Calculated properties

polar orthorhombic (Pca21) ZrO2 with Si on 6.25% of the cation sites, (111) film at -1% biaxial strain, one quasi-random Zr30Si2O64 cell, uniform polarization reversal with oxygen crossing the cation planes, through Pbcm by DFT (PBEsol) (remark: not checked against measurements) → switching barrier 146.2 meV per formula unit, energy of the reversed state relative to the start, with the dopants left in place -5.9 meV per formula unit, spontaneous polarization (half the charge switched along c) 78.4 μC/cm²
polar orthorhombic (Pca21) HfO2 with Gd on 3.12% of the cation sites and Nb on 3.12% of the cation sites, stress-free, one quasi-random Hf30GdNbO64 cell, uniform polarization reversal with the polar and spacer layers swapping roles by r2SCAN meta-GGA (remark: not checked against measurements; another path to the same state is lower) → switching barrier 58.3 meV per formula unit
polar Pca2₁ ZrO<sub>2</sub> containing Co on 3.12% of cation sites together with compensating O-site vacancies on 1.56% of O sites, zero stress, single Zr<sub>31</sub>CoO<sub>63</sub> SQS, homogeneous polarization switching via Pbcm, O ions crossing the cation planes by r2SCAN+rVV10 (remark: not checked against measurements) → switching barrier 123.6 meV per formula unit, energy of the reversed state relative to the start, with the dopants left in place 0.0 meV per formula unit, spontaneous polarization (half the charge switched along c) 65.6 μC/cm²
polar orthorhombic ZrO<sub>2</sub> (space group 29) with a cation-site Ge fraction of 6.25%, (111) epitaxial film, biaxial strain of -2%, alloy modelled by one Zr<sub>30</sub>Ge<sub>2</sub>O<sub>64</sub> SQS, spatially uniform switching via a tetragonal structure by HSE06 on r2SCAN+rVV10 geometries (remark: not checked against measurements; the path passes a structure below both polar states) → switching barrier 0.9 meV per formula unit
polar orthorhombic (Pca21) HfO2 with Al on 12.5% of the cation sites and compensating vacancies on 3.12% of the O sites, with the dopants filling adjacent cation planes in turn, normal to the polar phase's c axis, stress-free, Hf28Al4O62 cell, uniform polarization reversal with oxygen crossing the cation planes, through Pbcm by DFT (PBEsol) (remark: not checked against measurements) → switching barrier 118.9 meV per formula unit, energy of the reversed state relative to the start, with the dopants left in place -0.1 meV per formula unit, spontaneous polarization (half the charge switched along c) 73.8 μC/cm²
polar orthorhombic ZrO<sub>2</sub> (space group 29) with a cation-site Ce fraction of 6.25%, (111) film biaxially strained by 0%, one Zr<sub>30</sub>Ce<sub>2</sub>O<sub>64</sub> SQS, P reversal in 32 f.u., lowest path found, path unconstrained by r2SCAN+rVV10 (remark: not checked against measurements) → switching barrier 30.8 meV per formula unit
ZrO<sub>2</sub> (polar orthorhombic, No. 29) doped with Gd on 6.25% of cation sites and F on 3.12% of anion sites, stress-free, one SQS (Zr<sub>30</sub>Gd<sub>2</sub>O<sub>62</sub>F<sub>2</sub>), homogeneous switching, polar layers become spacers and spacers become polar by DFT-LDA (remark: not checked against measurements) → switching barrier 47.0 meV per formula unit, energy of the reversed state relative to the start, with the dopants left in place 32.0 meV per formula unit, spontaneous polarization (half the charge switched along c) 52.3 μC/cm²
Hf<sub>0.5</sub>Zr<sub>0.5</sub>O<sub>2</sub> (polar orthorhombic, Pca2_1) co-doped with Al on 12.5% and Ti on 6.25% of cation sites, with charge-compensating vacancies on 3.12% of the O sublattice, stress-free, one SQS (Hf<sub>13</sub>Zr<sub>13</sub>Al<sub>4</sub>Ti<sub>2</sub>O<sub>62</sub>), homogeneous switching, polar layers become spacers and spacers become polar by DFT-LDA (remark: not checked against measurements; a more distorted form of the stress-free polar phase is lower) → switching barrier 25.2 meV per formula unit, energy of the reversed state relative to the start, with the dopants left in place -3.9 meV per formula unit, spontaneous polarization (half the charge switched along c) 43.4 μC/cm²
vacancy-compensated HfO<sub>2</sub>:Al (space group Pca21, 6.25 at.% Al on a cation basis, 1.56% of O sites empty, dopants filling neighboring cation planes ⊥ c in turn), stress-free Hf<sub>30</sub>Al<sub>2</sub>O<sub>63</sub> supercell, lowest-barrier unconstrained polarization reversal pathway found in 32 f.u. by DFT (PBEsol) (remark: not checked against measurements) → switching barrier 51.1 meV per formula unit
wurtzite-type GaN with lutetium substituted on 16.7% of the cation sites, (0001) film biaxially strained by 0%, one Ga<sub>40</sub>Lu<sub>8</sub>N<sub>48</sub> SQS, P reversal in 48 f.u., lowest path found, path unconstrained by DFT-LDA (remark: not checked against measurements) → switching barrier 101.7 meV per formula unit
wurtzite AlN, (0001) film at +3% biaxial strain, uniform polarization reversal through the layered hexagonal structure by RPA@r2SCAN on r2SCAN+rVV10 geometries (remark: not checked against measurements) → switching barrier 219.0 meV per formula unit
polar orthorhombic (Pca21) HfO2 with Mg on 3.12% of the cation sites and compensating vacancies on 1.56% of the O sites, (001) film at +1% biaxial strain, one quasi-random Hf31MgO63 cell, uniform polarization reversal with oxygen crossing the cation planes, through Pbcm by DFT-LDA (remark: not checked against measurements) → switching barrier 157.5 meV per formula unit, energy of the reversed state relative to the start, with the dopants left in place -0.1 meV per formula unit, spontaneous polarization (half the charge switched along c) 66.7 μC/cm²